Calculated properties

Y2NiOs3 [P63/mmc], (10-12) surface, no spin by r2SCAN → work function φ 3.35 eV
Fe8Co2Cu [C2/m], (11-1) surface by r2SCAN → work function φ 3.86 eV